Calculated properties

bare Mo(110) versus amorphous Si3N4 with 4.3 F and 4.3 NH per nm², initial uptake of MoCl5 after the inhibitor aniline (100 Pa; a full layer wherever it stays), precursor supplied at 10 Pa
functional: transition-state theory on optB88-vdW//r2SCAN+rVV10 (no better than guessing on published processes)
remark: r2SCAN+rVV10 missed its lab check on sticking probabilities; first steps on ideal surfaces, not a film's selectivity; one patch of a glass that a learned potential made; the limits are for a further step that takes 1 s or no time; the slab has a lower form; this approach missed its lab check on selectivity
lower limit of log10 of the uptake rate on Mo(110) over that on fluorinated Si3N4 (250 °C): 0.2
lower limit of log10 of the uptake rate on Mo(110) over that on fluorinated Si3N4 (400 °C): -0.6
lower limit of log10 of the uptake rate on Mo(110) over that on fluorinated Si3N4 (550 °C): -0.6
upper limit of log10 of the uptake rate on Mo(110) over that on fluorinated Si3N4 (250 °C): 3.1
upper limit of log10 of the uptake rate on Mo(110) over that on fluorinated Si3N4 (400 °C): 3.4
upper limit of log10 of the uptake rate on Mo(110) over that on fluorinated Si3N4 (550 °C): 1.5